Calculated properties

MACE-MPA-0 (machine-learned potential) predicts that Al₂O₅Pb₂ in Immm, no. 71 (remark: without LO-TO splitting) has an ω_max(Γ) of 998 1/cm. PET-MAD-S 1.6 (machine-learned potential) gives CsMgZn3As3 in Pmm2 (remark: without LO-TO splitting) an ω_max(Γ) of 309 1/cm. PET-OMat-S+D3(BJ) (machine-learned potential) gives C₂N₂O₆S₂ in C2/c, no. 15 (at 6 gigapascals) (remark: without LO-TO splitting) an ω_max(Γ) of 1719 1/cm. MACE-MPA-0 (machine-learned potential) predicts that CoIr₄Ta₃ in P4/mmm, no. 123 (remark: without LO-TO splitting) has an ω_max(Γ) of 223 1/cm. SevenNet-l3i5 (machine-learned potential) gives ZrTaNi2Ge4 in P4mm (remark: without LO-TO splitting) an ω_max(Γ) of 262 1/cm. PET-MAD-S 1.6 (machine-learned potential) gives Rh4Zn3Bi in I4/mmm (remark: without LO-TO splitting) an ω_max(Γ) of 212 1/cm. PET-MAD-S 1.6+D3(BJ) (machine-learned potential) predicts that C4H5BrN2O in P-1 (at 1 GPa) (remark: without LO-TO splitting) has an ω_max(Γ) of 3615 1/cm. SevenNet-0 (machine-learned potential) predicts that AgCo₂Ru₄ in Imm2, no. 44 (remark: doubtful: it relaxed to a cell whose proportions differ from the given one's by over 8%; without LO-TO splitting) has an ω_max(Γ) of 225 1/cm. SevenNet-0 (machine-learned potential) gives LaMn₃O₄ in Pm3̄n, no. 223 (remark: without LO-TO splitting) an ω_max(Γ) of 371 1/cm. rVV10 predicts that C₆H₆AlIO₂ in P1̄, no. 2 (remark: without LO-TO splitting) has an ω_max(Γ) of 3247 1/cm. MACE-MPA-0 (machine-learned potential) predicts that MoNiSb₂ in P6₃/mmc, no. 194 (remark: without LO-TO splitting) has an ω_max(Γ) of 214 1/cm. SevenNet-l3i5+D3(BJ) (machine-learned potential) gives GeO₈SiTi₂ in I4̄m2, no. 119 (remark: without LO-TO splitting) an ω_max(Γ) of 956 1/cm.